AuHf₄In [P4/mmm] by DFT-r2SCAN → In 5p PDOS per atom integrated over occupied states 2.4, occupied In 5p band center relative to the Fermi level -2.86 eV
PX-phase O₃PbTi by DFT-r2SCAN → O 2p PDOS per atom integrated over occupied states 4.9, occupied O 2p band center relative to the valence band maximum -2.46 eV
Ba₃InZn [P2₁/c] by DFT-r2SCAN → In 5p PDOS per atom integrated over occupied states 3.2, occupied In 5p band center relative to the Fermi level -1.15 eV
La₂NiP [Cmcm] by r²SCAN+rVV10 → La 5d PDOS per atom integrated over occupied states 2.1, occupied La 5d band center relative to the Fermi level -2.19 eV, La 4f PDOS per atom integrated over occupied states 0.2, occupied La 4f band center relative to the Fermi level -1.88 eV, Ni 3d PDOS per atom integrated over occupied states 8.9, occupied Ni 3d band center relative to the Fermi level -1.75 eV
La₃O₈Se₂Ti₃ [P2₁/m] by r²SCAN+U → O 2p PDOS per atom integrated over occupied states 4.8, occupied O 2p band center relative to the valence band maximum -4.79 eV, Se 4p PDOS per atom integrated over occupied states 4.7, occupied Se 4p band center relative to the valence band maximum -2.25 eV
PdSc₃Te₂Zr₃ [P6̄2m] by DFT-r2SCAN → Te 5s PDOS per atom integrated over occupied states 1.6, occupied Te 5s band center relative to the Fermi level -12.81 eV, Te 5p PDOS per atom integrated over occupied states 4.4, occupied Te 5p band center relative to the Fermi level -4.69 eV
FLa₆P₅ [C2/m] by r²SCAN+rVV10 → F 2p PDOS per atom integrated over occupied states 5.6, occupied F 2p band center relative to the Fermi level -6.89 eV
AgBa₂GaSe₅ [Cmc2₁] by r²SCAN+rVV10 → Ag 4d PDOS per atom integrated over occupied states 9.9, occupied Ag 4d band center relative to the valence band maximum -4.10 eV, Ba 5p PDOS per atom integrated over occupied states 6.0, occupied Ba 5p band center relative to the valence band maximum -13.29 eV, Ga 4s PDOS per atom integrated over occupied states 1.1, occupied Ga 4s band center relative to the valence band maximum -7.84 eV